Computed values

CoK₃O₃Br (P6₃/m) by r²SCAN+U -> ΔEf -1.52 eV atom⁻¹
Pt₆HfSc (P6₃/mmc) by PBE -> ΔEf -1.04 eV atom⁻¹
HfMn2Si2 (I4/mmm) by r2SCAN -> ΔEf -0.56 eV atom⁻¹
Mo₂Sr₃O₅N₂ (I4/mmm) by r2SCAN -> ΔEf -2.19 eV atom⁻¹
Sn₂Zn₂Sr₃N₆ (R-3m) by r²SCAN+rVV10 -> ΔEf -0.49 eV atom⁻¹
PbLiNaO₃ (C2/c) by r2SCAN -> ΔEf -1.51 eV atom⁻¹
Pt₂Li₇As₃ (Imm2) by r2SCAN -> ΔEf -0.69 eV atom⁻¹
NiReCl6 (Fdd2) by r²SCAN+rVV10 -> ΔEf -1.01 eV atom⁻¹
FeCa₂O₃Br (P4/nmm) by r²SCAN+rVV10 -> ΔEf -2.56 eV atom⁻¹
BaSiB₂O₆ (P2₁) by r2SCAN -> ΔEf -2.88 eV atom⁻¹
NaBa2O2Br (Imm2) by r²SCAN+rVV10 -> ΔEf -2.41 eV atom⁻¹
ZnSrOS (P6₃mc) by PBE -> ΔEf -1.84 eV atom⁻¹
TiCe₃Sb₅ (P6₃/mcm) by r2SCAN -> ΔEf -1.10 eV atom⁻¹
β-VTl₃O₄ by PBE -> ΔEf -1.55 eV atom⁻¹
K2B2O3S (P1) by r²SCAN+rVV10 -> ΔEf -2.10 eV atom⁻¹
ReMg₄N₅ (P-1) by PBEsol -> ΔEf -0.71 eV atom⁻¹